Calculated properties

wurtzite AlN (space group P63mc), Zr on Al's site next to interstitial N, charge +1, spin 1/2, about C1 symmetry, nucleus: N with 1 N at 1.34 Å, 1 Al at 1.79 Å and 1 Zr at 2.06 Å, part of the defect and with the most spin | PBEsol on HSE06 geometries | isotropic ¹⁴N hyperfine coupling a 13.1 MHz | axial ¹⁴N hyperfine coupling b (A∥ = a + 2b) 26.0 MHz | quadrupole coupling eQVzz/h of ¹⁴N -3.72 MHz | net spin on the atom (in its Voronoi cell) 0.507 electrons
sapphire (Al₂O₃), nearest-neighbor N_O–Y_Al pair, charge 0, spin 1/2, about C1 symmetry, nucleus: N with 3 Al at 1.88 to 1.99 Å and 1 Y at 2.31 Å, part of the defect and with the most spin | DD-PBE0 on HSE06 geometries | isotropic ¹⁴N hyperfine coupling a 22.7 MHz | axial ¹⁴N hyperfine coupling b (A∥ = a + 2b) 39.0 MHz | quadrupole coupling eQVzz/h of ¹⁴N 6.16 MHz | net spin on the atom (in its Voronoi cell) 0.852 electrons
GaN, Cd_Ga center, charge 0, spin 1/2, about Cs symmetry, nucleus: N with 3 Ga at 1.94 to 1.95 Å and 1 Cd at 2.26 Å, with the most spin | DD-PBE0 on HSE06 geometries | isotropic ¹⁴N hyperfine coupling a 16.9 MHz | axial ¹⁴N hyperfine coupling b (A∥ = a + 2b) 23.8 MHz | quadrupole coupling eQVzz/h of ¹⁴N 3.15 MHz | net spin on the atom (in its Voronoi cell) 0.490 electrons
cubic Y₂O₃, nearest-neighbor Al_Y–N_O pair, charge 0, spin 1/2, on the Y site with 6 O at a mean 2.28 Å, about C1 symmetry, nucleus: N with 1 Al at 1.95 Å and 3 Y at 2.46 to 2.56 Å, part of the defect and with the most spin | DD-PBE0 on HSE06 geometries | isotropic ¹⁴N hyperfine coupling a 19.1 MHz | axial ¹⁴N hyperfine coupling b (A∥ = a + 2b) 37.0 MHz | quadrupole coupling eQVzz/h of ¹⁴N 5.91 MHz | net spin on the atom (in its Voronoi cell) 0.878 electrons
monoclinic HfO₂, nearest-neighbor Ca_Hf–N_O pair, charge -2, spin 1/2, on the O site with 4 Hf at a mean 2.20 Å, about C1 symmetry, nucleus: N with 3 Hf at 2.14 to 2.19 Å and 1 Ca at 2.48 Å, part of the defect and with the most spin | r²SCAN on HSE06 geometries (remark: in a test radical the isotropic part was over 25% off the all-electron value) | isotropic ¹⁴N hyperfine coupling a 42.1 MHz | axial ¹⁴N hyperfine coupling b (A∥ = a + 2b) 37.0 MHz
beta-Si₃N₄, nearest-neighbor Al_Si–Ti_Si pair, charge 0, spin 1/2, about C1 symmetry, nucleus: N with 3 Si at 1.74 to 1.76 Å, 2.86 Å from the atom with the most spin | hybrid DFT (HSE06) | isotropic ¹⁴N hyperfine coupling a 5.72 MHz | axial ¹⁴N hyperfine coupling b (A∥ = a + 2b) 5.35 MHz | quadrupole coupling eQVzz/h of ¹⁴N -1.43 MHz | field-gradient asymmetry η 0.06 | net spin on the atom (in its Voronoi cell) 0.093 electrons | net s spin on the atom (in its PAW sphere) 0.003 electrons
zinc-blende BN, copper replacing boron, charge 0, spin 1, about C2v symmetry, nucleus: N with 4 B at 1.54 to 1.57 Å, 3.93 Å from the atom with the most spin, mean of 4 alike | hybrid DFT (HSE06) | isotropic ¹⁴N hyperfine coupling a 1.57 MHz | axial ¹⁴N hyperfine coupling b (A∥ = a + 2b) 0.50 MHz | quadrupole coupling eQVzz/h of ¹⁴N -0.27 MHz | field-gradient asymmetry η 0.11 | net spin on the atom (in its Voronoi cell) 0.014 electrons | net s spin on the atom (in its PAW sphere) 0.001 electrons
hexagonal La₂O₃ (space group #164), nearest-neighbor N_O–Zr_La pair, charge +3, spin 1/2, on the O site with 4 La at a mean 2.39 Å, about C1 symmetry, nucleus: N with 1 O at 1.36 Å, 1 Zr at 2.25 Å and 3 La at 2.57 to 3.26 Å, part of the defect and with the most spin | DD-PBE0 on HSE06 geometries | isotropic ¹⁴N hyperfine coupling a 22.6 MHz | axial ¹⁴N hyperfine coupling b (A∥ = a + 2b) 33.7 MHz | quadrupole coupling eQVzz/h of ¹⁴N -6.58 MHz | net spin on the atom (in its Voronoi cell) 0.671 electrons
MgO, nearest-neighbor N_O–N_O pair, charge -1, spin 1/2, about D2h symmetry, nucleus: N with 6 Mg at 2.09 to 2.12 Å, part of the defect and with the most spin, mean of 2 alike | PBEsol on HSE06 geometries | isotropic ¹⁴N hyperfine coupling a 12.3 MHz | axial ¹⁴N hyperfine coupling b (A∥ = a + 2b) 19.4 MHz | quadrupole coupling eQVzz/h of ¹⁴N 3.49 MHz | net spin on the atom (in its Voronoi cell) 0.416 electrons
4H-SiC, nearest-neighbor S_C–Nᵢ pair, 4H polytype, charge 0, spin 1/2, on the hexagonal site of C, about C1 symmetry, nucleus: N with 1 S at 1.59 Å and 2 Si at 1.71 to 1.73 Å, part of the defect, 3.07 Å from the atom with the most spin | PBEsol on HSE06 geometries (remark: this charge is never the stable one) | isotropic ¹⁴N hyperfine coupling a 1.12 MHz | axial ¹⁴N hyperfine coupling b (A∥ = a + 2b) 0.08 MHz | net spin on the atom (in its Voronoi cell) 0.002 electrons
beta-Ga₂O₃, nearest-neighbor Li_Ga–N_O pair, charge +1, spin 1, on the Ga site with 4 O at a mean 1.84 Å and the O site with 3 Ga at a mean 1.91 Å, about C1 symmetry, nucleus: N with 1 O at 1.27 Å, 1 Ga at 2.20 Å and 1 Li at 2.36 Å, part of the defect and with the most spin | DD-PBE0 on HSE06 geometries | isotropic ¹⁴N hyperfine coupling a 30.5 MHz | axial ¹⁴N hyperfine coupling b (A∥ = a + 2b) -20.1 MHz | quadrupole coupling eQVzz/h of ¹⁴N 2.02 MHz | net spin on the atom (in its Voronoi cell) 1.402 electrons
GaAs, nearest-neighbor N_As–Si_Ga pair, charge 0, spin 1/2, about Cs symmetry, nucleus: N with 1 Si at 1.83 Å and 3 Ga at 2.14 to 2.16 Å, part of the defect, 1.83 Å from the atom with the most spin | hybrid DFT (HSE06) (remark: this charge is never the stable one; probably depends on the cell's size) | isotropic ¹⁴N hyperfine coupling a 174 MHz | axial ¹⁴N hyperfine coupling b (A∥ = a + 2b) 0.43 MHz | quadrupole coupling eQVzz/h of ¹⁴N 0.51 MHz | field-gradient asymmetry η 0.38 | net spin on the atom (in its Voronoi cell) 0.065 electrons | net s spin on the atom (in its PAW sphere) 0.052 electrons